PET-OMat-S (machine-learned potential) predicts that Al in #225 has a compression modulus of 76 GPa. When it is measured, the bulk modulus is 75 GPa (adiabatic). DFT (PBEsol) gives CoCu$_{5}$Pd$_{3}$ in #44 a net magnetic moment μ of 0.24 μ_B/atom. vdW-DF3-opt1 gives Ru2CuAl3 in P4/mmm a computed band-gap energy of 0.00 eV. DFT (PBEsol) gives CsPH in #12 a polycrystalline shear wave velocity of 1.349 km/s and a θ$_{D}$^el of 151.6 K.